1. InGaZnO4 (R3m) with Be on 11.1% of the Zn sites (1.4×10²¹ cm⁻³), crystal with Ga and Zn in separate layers, periodic array of neutral dopants, at the undoped r2SCAN lattice, no spin-orbit coupling: TASK on r2SCAN geometries (remark: the same calculation in HSE06 missed its lab check) calculated ΔE_g on doping (host-like band edges) 0.086 eV
2. Si-I, vacancy–vacancy defect pair (VSi–VSi), spin state with total moment 0 μB for defect charge 0 and 1 μB for defect charge -1: DD-r2SCAN (remark: may be a broken-symmetry spin state; the spin is unsure) acceptor ionization energy (0/-) 0.72 eV, (0/-) level's depth below the conduction band minimum 0.43 eV
3. OH-terminated amorphous HfO2 (6.7 OH nm⁻²), reaction O-[C3H7Cl2Si]* + Hf(NMe2)4 → O-Hf(NMe2)3* + [C3H7Cl2Si]NMe2* (Hf(NMe2)4 = tetrakis(dimethylamido)hafnium) at a full inhibitor layer of trichloro(propyl)silane (bound by Si(nPr)Cl3 + H* → SiC3H7Cl2* + HCl; 2.5 per nm²), 1.19 nm² surface unit cell: r2SCAN+rVV10 (remark: one patch of a glass that a learned potential made) length of the reacting Si–N bond in the transition-state structure 1.83 Å, length of the reacting Hf–O bond in the transition-state structure 2.12 Å, length of the reacting Si–O bond in the transition-state structure 2.52 Å, length of the reacting Hf–N bond in the transition-state structure 2.37 Å
4. clean RuAl(110) surface, O atom (in C5CrO5; bonded to C, and to Ru of the surface; one of 2 alike) of reacted Cr(CO)6 (split into C5CrO5 (on Al and Ru) and CO (on Al and Ru)), θ = 1.00 nm⁻²: r2SCAN+rVV10 (remark: other products may be lower) r(O-C) 1.24 Å, d(O–Ru_surf) 2.13 Å, height along the surface normal, measured from the adsorbate-free slab's topmost heavy atom 2.1 Å
5. WO(OH)2⁺ formation from gas-phase WO2(OH)2 (e⁻ + WO2(OH)2 → WO(OH)2⁺ + O + 2e⁻): B2GP-PLYP-D3(BJ)//ωB97X-D3(BJ) (remark: not checked against measurements) thermodynamic threshold energy at 0 K 14.97 eV
6. an isolated pair of neutral Si and Se atoms, lowest electronic state found, classical scattering by the repulsive part of the potential, by centre-of-mass energy: scalar-relativistic PBE0 (remark: not checked against measurements) transport cross section at 100 eV 3.44 Å², transport cross section at 300 eV 1.96 Å², transport cross section at 1000 eV 0.990 Å², transport cross section at 3000 eV 0.457 Å²
7. the reaction CHCHCHCHC* → CCHCHCHC* + H* on Ru(10-11): harmonic transition-state theory on r2SCAN+rVV10//rev-vdW-DF2 (remark: the same calculation in rev-vdW-DF2 missed its lab check on barriers) lg(k_fwd/s⁻¹) at 200 °C 10.0, lg(k_fwd/s⁻¹) at 300 °C 10.6, lg(k_fwd/s⁻¹) at 400 °C 11.1, log10(k_rev/s⁻¹) at 300 °C, per site at unit coverages 6.6
8. OH-terminated amorphous SiO2 (4.1 OH nm⁻²), reaction C4H12NSi* + NH3 → C4H14N2Si + H* at a full inhibitor layer of bis(dimethylamino)dimethylsilane (bound by SiMe2(NMe2)2 + H* → SiC4H12N* + C2H7N; 2.1 per nm²), surface cell area 1.45 nm², p = 10 Pa: transition-state theory on r2SCAN+rVV10 (remark: this method missed its lab check on layers' densities and losses; one patch of a glass that a learned potential made; the slab has a lower form) base-10 logarithm of the product desorption rate constant in s⁻¹ at 250 °C 9.4, log10 of the fraction of impinging molecules that react at 250 °C -13.1
9. clean (0001)-oriented α-Al2O3 surface, surface O atom (bonded to 2 Al, and to Nb of the adsorbate; 0.3 Å above the adsorbate-free surface's top heavy atom) beside reacted NbCl5 (split into Cl4Nb (on Al and O) and Cl (on Al)), θ = 0.73 nm⁻²: r2SCAN+rVV10 (remark: other products may be lower) d_min(O–Al) 1.98 Å, d_max(O–Al) 2.12 Å, d(O–Nb_ads) 1.89 Å
10. loss of Cl⁻ from InClBr2 on gas-phase electron attachment to leave neutral InBr2: CCSD(T)//ωB97X-D3(BJ) (remark: not checked against measurements) thermodynamic threshold energy at 0 K 0.12 eV
11. glassy InGaZnO4, Zn atom (bonded to 4 O; 3.71 Å from the defect) at an O vacancy (charge 0; the missing O was bonded to 1 In and 3 Zn; nearest metals Zn at 1.6 Å, Zn at 1.8 Å, In at 1.9 Å, Zn at 2.5 Å and Ga at 3.3 Å): LAK on r2SCAN geometries (remark: such values missed their lab check; a learned potential made the glass) ⁶⁷Zn NMR quadrupolar coupling parameter C_Q 22.6 MHz
12. amorphous SiBCN with 8% H (modelled as Si28B24N54C8H10), one N2 molecule: PBE0-D3(BJ) on r2SCAN+rVV10 geometries (remark: not checked against measurements; the glass is a bond-switching model; for the intact gas, which may also react with the glass; in some cells what the saddle joins is unconfirmed, or the top is approximate, as no saddle converged, or counted from a lower form of the glass) overall permeation barrier along the optimal minimum-energy path (MEP) through the glass, referenced to the isolated gas species (5-cell median) 1.23 eV
13. gaseous CHBr2⁺, singlet, cation of: dibromomethyl radical: ωB97X-D3(BJ) energy of zero-point vibrations 0.447 eV
14. amorphous Ta2O5 with 4.7 OH per nm², reaction [C4H9S]* + MoO2Cl2 → Cl* + [C4H9S]MoO2Cl at a full inhibitor layer of butanethiol (bound by BuSH + OH* → C4H9S* + H2O; 3.1 per nm²), less one molecule per cell,, 1.27 nm² cell, gas at 10 Pa: transition-state theory on optB88-vdW//r2SCAN+rVV10 (remark: not checked against measurements; one patch of a glass that a learned potential made; the slab has a lower form; with estimated vibrations) Arrhenius activation energy for reaction from the adsorbed state (400 °C) 0.42 eV, common logarithm of the forward reaction rate coefficient (per second, from the adsorbed state) at 400 °C 9.7, log10 of the back-reaction rate constant in s⁻¹ at 400 °C 9.4, −k_B d ln k_des/d(1/T) of the gaseous product at 400 °C 1.16 eV, base-10 logarithm of the product desorption rate constant in s⁻¹ at 400 °C 10.9, log10 of the fraction of impinging molecules that react at 400 °C -0.6
15. C2H2 on Al-terminated Al3Ta(110): RPBE//rev-vdW-DF2 (remark: the same calculation in rev-vdW-DF2 missed its lab check) adsorption energy E_ads (negative = bound) -1.16 eV, formation energy ΔE_f with respect to gaseous CH4 and H2 3.37 eV
16. porous organosilicate glass (SiCOH) with two methyl groups to three Si (modelled as Si27C18O45H54), one Cl2 molecule, at one cell's lowest site, centred 2.83 Å from the nearest atom of the undisturbed glass, closest contact Cl to O 2.86 Å: PBE0-D3(BJ) on r2SCAN+rVV10 geometries (remark: not checked against measurements; the glass is a bond-switching model; for the intact gas, which may also react with the glass) gas insertion energy E_ins (w.r.t. the free gas, negative for binding) -0.41 eV
17. reaction WH(Cp)* → W(Cp)* + H* on W(110): harmonic transition-state theory on optB88-vdW//rev-vdW-DF2 (remark: the same calculation in rev-vdW-DF2 missed its lab check on barriers) lg(k_fwd/s⁻¹) at 200 °C 8.3, lg(k_fwd/s⁻¹) at 300 °C 9.2, lg(k_fwd/s⁻¹) at 400 °C 9.8, log10(k_rev/s⁻¹) at 300 °C, per site at unit coverages 10.6
18. the reaction CH2CHCH* → C2H2* + CH2* on Si-terminated IrSi(011) (axes b < a < c): rev-vdW-DF2 transition-state C–C bond length for the bond being broken 2.02 Å, TS imaginary mode frequency with a frozen slab (absolute value) 338 cm-1, net Bader charge on the adsorbate in the activated complex -1.32 e, ZPE(TS) − ZPE(reactant state) -0.09 eV
19. free-standing (100) slab of monoclinic (P21/c) Hf0.5Zr0.5O2 with 6 cation layers, interleaved Hf and Zr planes, each face modified by 1 replacement(s) of one O with 2 F per 27 Å² cell: one-shot HSE06 on r2SCAN+rVV10 orbitals and geometries (remark: not checked against measurements; the k-mesh can miss a band edge) ionization energy of the surface with the higher vacuum level 9.84 eV, ionisation energy on the lower-vacuum-level side 9.73 eV, χ (face with higher E_vac) 4.26 eV, χ (surface with lower E_vac) 4.15 eV, calculated band gap E_g (counting any surface states) 5.57 eV
20. In-Ga-Zn oxide (amorphous, 4:1:1 metal atomic ratio), In atom (bonded to 6 O at 2.15 to 2.27 Å), non-defective cell, melt-quench realization 3: r2SCAN with semicore states (remark: such values missed their lab check, which had only other elements; a learned potential made the glass) indium-115 quadrupolar coupling C_Q 185 MHz
21. AlH(CH3)Cl on Al/Sc-terminated Al3Sc(111): optB88-vdW//rev-vdW-DF2 (remark: the same calculation in rev-vdW-DF2 missed its lab check on binding energies; some starts fell apart, so it may be short-lived) harmonic ΔG_ads at 200 °C, 10 Pa -0.40 eV, harmonic ΔG_ads at 300 °C, 10 Pa -0.14 eV, harmonic ΔG_ads at 400 °C, 10 Pa 0.12 eV
22. Ta-site Ru in amorphous Cu50Ta50, site average: PBEsol on r2SCAN geometries (remark: not checked against measurements; a learned potential made the glass; only 2 sites gave a value) substitution energy with bulk Ru and bulk Ta as reference states -0.43 eV
23. clean Ge(001)-2×1, reaction SiH4(g) → SiH3* + H* (dissociative adsorption) at neighbouring atoms of two dimers in one row (bare Ge and bare Ge), 2.56 nm² cell: r2SCAN+rVV10 TS distance between the Si and Ge atoms that become bonded 2.79 Å, TS distance between the H and Ge atoms that become bonded 1.82 Å, TS bond length of the Si–H bond that is cleaved 1.71 Å, lower bound on the size of the imaginary frequency along the reaction coordinate at the TS 332 cm-1
24. Si dangling bond back-bonded to two Si and one O near the interface of the HfO2/SiO2/Si(001) stack, 0.5 Å into the Si from interface 4, the lower (001) face of Si against SiO2, total charge 0, reaction: Si-H + H2O → Si-OH + H2: HISS (remark: one path at one site in one model; the molecule starts bonded to another atom; the products have a lower arrangement; not checked against measurements) total-energy change from initial to final state 1.06 eV
25. wurtzite GaN with B on 8.33% of the cation sites, (0001) film at -2% biaxial strain, one quasi-random Ga44B4N48 cell: r2SCAN+rVV10 effective number of nearest neighbors of Ga 4.0, mean bond length around Ga 1.919 Å, effective number of nearest neighbors of B 3.9, mean bond length around B 1.628 Å, effective number of nearest neighbors of N 3.7, mean bond length around N 1.869 Å
26. In3AlAs4 in P-43m, Hf on Al's site, an ordered alloy, with the pure elements as reservoirs: r2SCAN+rVV10 with HSE06 band edges (remark: not checked against measurements) formation energy ΔE_f with the Fermi level at the center of the bandgap 0.12 eV, stable charge state q at midgap E_F 1 e
27. overall reaction Ni(PF3)4(g) + 6 SiH2I2(g) = NiSi2(s) + 4 SiHI3(g) + 4 PF3(g) + 4 H2(g): RPBE//rev-vdW-DF2 (remark: this method missed its lab check, putting depositions too far uphill) electronic energy of reaction 0.63 eV, free energy of reaction, ΔG_r, at 200 °C and a partial pressure of 1 bar for each gas -2.68 eV, free energy of reaction, ΔG_r, at 300 °C and a partial pressure of 1 bar for each gas -3.29 eV, free energy of reaction, ΔG_r, at 400 °C and a partial pressure of 1 bar for each gas -3.91 eV
28. gas-phase reaction TaF4(NH2) → TaF4 + NH2: a collision-limit estimate on CCSD(T)//PBE0-D3(BJ) (remark: not checked against measurements) maximum possible log10 k∞ at 200 °C, k∞ in s⁻¹ -26.7, maximum possible log10 k∞ at 300 °C, k∞ in s⁻¹ -18.8, maximum possible log10 k∞ at 400 °C, k∞ in s⁻¹ -13.3
29. H interstitial in amorphous Ga-Zn-O (Ga:Zn = 1:1), charge state -1, H bonded to two Zn atoms (1.58 and 1.80 Å), closest O 2.59 Å away from H: r²SCAN (remark: a learned potential made the glass; this method's wavenumbers just missed their lab check) highest harmonic vibrational frequency of H 1743 cm-1, net charge on H by Bader partitioning -0.42 e
30. one Pt atom on free-standing monolayer 1T-PtSe2 with one Pt vacancy: r2SCAN+rVV10 (remark: not checked against measurements; a trap on the path costs more to leave; from below, a trap on the path costs more to leave) penetration barrier from above, relative to the landing site 0.04 eV, activation energy for passing through the sheet from below, starting from the landing site 2.49 eV
31. reaction 3/2 Al(C2H5)3(g) + 1/2 [RhCl(CO)2]2(g) → RhAl(s) + 1/2 Al(C2H5)Cl2(g) + 2 C2H4(g) + 2 C2H6(g) + 2 CO(g): optB88-vdW//rev-vdW-DF2 (remark: this method missed its lab check, putting depositions too far uphill) electronic energy of reaction -1.27 eV, free energy of reaction, ΔG_r, at 200 °C and a partial pressure of 1 bar for each gas -4.24 eV, free energy of reaction, ΔG_r, at 300 °C and a partial pressure of 1 bar for each gas -4.81 eV, free energy of reaction, ΔG_r, at 400 °C and a partial pressure of 1 bar for each gas -5.37 eV
32. second intermediate formed during Si–N scission of Si(NHSiH3)F2-NHSiH3 (Si3N4 cluster model) by aqueous HF, 3 further explicit waters, etchant at 1 mol/L, associative path; at this point: adduct: B3LYP-D4/C-PCM internuclear distance of the scissile Si–N bond to the leaving group 1.959 Å